DFT results

SrTiTeO₆ [P312], hole-type charge carriers
functional: r²SCAN+SOC
remark: The holes are so heavy that they may hop rather than move in bands, which the calculation assumes
thermopower S with 1e+18 carriers/cm³ at 600 K: 826 μV/K
thermopower S with 1e+19 carriers/cm³ at 600 K: 628 μV/K
thermopower S with 1e+20 carriers/cm³ at 600 K: 429 μV/K
thermopower S with 1e+21 carriers/cm³ at 600 K: 229 μV/K

Na₃BiO₄ [P2/c], hole-type charge carriers
functional: r²SCAN+SOC
remark: The holes are so heavy that they may hop rather than move in bands, which the calculation assumes
thermopower S with 1e+18 carriers/cm³ at 600 K: 830 μV/K
thermopower S with 1e+19 carriers/cm³ at 600 K: 632 μV/K
thermopower S with 1e+20 carriers/cm³ at 600 K: 433 μV/K
thermopower S with 1e+21 carriers/cm³ at 600 K: 236 μV/K

BaGeOF₄ [Pbcm], hole-type charge carriers
functional: HSE06+SOC
thermopower S with 1e+18 carriers/cm³ at 600 K: 747 μV/K
thermopower S with 1e+19 carriers/cm³ at 600 K: 549 μV/K
thermopower S with 1e+20 carriers/cm³ at 600 K: 349 μV/K
thermopower S with 1e+21 carriers/cm³ at 600 K: 143 μV/K

CaSi₂B₂O₈ [P-1], electron transport
functional: HSE06+SOC
thermopower S with 1e+18 carriers/cm³ at 600 K: -588 μV/K
thermopower S with 1e+19 carriers/cm³ at 600 K: -391 μV/K
thermopower S with 1e+20 carriers/cm³ at 600 K: -210 μV/K
thermopower S with 1e+21 carriers/cm³ at 600 K: -84 μV/K

Li₅NbO₅ [C2/c], electron transport
functional: HSE06+SOC
thermopower S with 1e+18 carriers/cm³ at 600 K: -583 μV/K
thermopower S with 1e+19 carriers/cm³ at 600 K: -386 μV/K
thermopower S with 1e+20 carriers/cm³ at 600 K: -202 μV/K
thermopower S with 1e+21 carriers/cm³ at 600 K: -88 μV/K

YCd4O(BO3)3 [Cm], holes
functional: HSE06+SOC
thermopower S with 1e+18 carriers/cm³ at 600 K: 740 μV/K
thermopower S with 1e+19 carriers/cm³ at 600 K: 541 μV/K
thermopower S with 1e+20 carriers/cm³ at 600 K: 344 μV/K
thermopower S with 1e+21 carriers/cm³ at 600 K: 154 μV/K

Ag₂SnF₆ [P4₂/mnm], electron transport
functional: HSE06+SOC
thermopower S with 1e+18 carriers/cm³ at 600 K: -498 μV/K
thermopower S with 1e+19 carriers/cm³ at 600 K: -302 μV/K
thermopower S with 1e+20 carriers/cm³ at 600 K: -128 μV/K

BaPtTeO6 [P312], holes
functional: r²SCAN+SOC
remark: The holes are so heavy that they may hop rather than move in bands, which the calculation assumes
thermopower S with 1e+18 carriers/cm³ at 600 K: 815 μV/K
thermopower S with 1e+19 carriers/cm³ at 600 K: 616 μV/K
thermopower S with 1e+20 carriers/cm³ at 600 K: 418 μV/K
thermopower S with 1e+21 carriers/cm³ at 600 K: 223 μV/K

Sr₂Bi₂O₅ [Pnma], hole-type charge carriers
functional: r²SCAN+SOC
thermopower S with 1e+18 carriers/cm³ at 600 K: 724 μV/K
thermopower S with 1e+19 carriers/cm³ at 600 K: 525 μV/K
thermopower S with 1e+20 carriers/cm³ at 600 K: 328 μV/K
thermopower S with 1e+21 carriers/cm³ at 600 K: 146 μV/K

KBiO₂ [C2/c], hole-type charge carriers
functional: r²SCAN+SOC
thermopower S with 1e+18 carriers/cm³ at 600 K: 695 μV/K
thermopower S with 1e+19 carriers/cm³ at 600 K: 497 μV/K
thermopower S with 1e+20 carriers/cm³ at 600 K: 303 μV/K
thermopower S with 1e+21 carriers/cm³ at 600 K: 133 μV/K

HfOs [Pm-3m], holes
functional: HSE06+SOC
thermopower S with 1e+18 carriers/cm³ at 600 K: 12 μV/K
thermopower S with 1e+19 carriers/cm³ at 600 K: 12 μV/K
thermopower S with 1e+20 carriers/cm³ at 600 K: 12 μV/K
thermopower S with 1e+21 carriers/cm³ at 600 K: 15 μV/K

BaBiBS4 [C2/m], electrons
functional: r²SCAN+SOC
thermopower S with 1e+18 carriers/cm³ at 600 K: -709 μV/K
thermopower S with 1e+19 carriers/cm³ at 600 K: -511 μV/K
thermopower S with 1e+20 carriers/cm³ at 600 K: -313 μV/K
thermopower S with 1e+21 carriers/cm³ at 600 K: -121 μV/K